Crystal, Symmetry, System, Method, a-axis κ_ph within one 100 nm crystallite [W m⁻¹ K⁻¹], b-axis lattice thermal conductivity of a single 100 nm grain [W m⁻¹ K⁻¹], Lattice thermal conductivity κ_L of an individual 100 nm crystallite along the c axis [W m⁻¹ K⁻¹]
Al2GeO5, Cmcm, T/K = 600, DFT (r2SCAN), 4.2, 3.7, 4.4
BaGe7P12, R-3, at 300 K, DFT (r2SCAN), 2.4, 2.4, 1.9
CdS, R3m, T/K = 300, r²SCAN+rVV10, 4.7, 4.7, 3.9
HLa2NTe, I-4m2, T/K = 600, DFT (r2SCAN), 2.7, 2.7, 1.0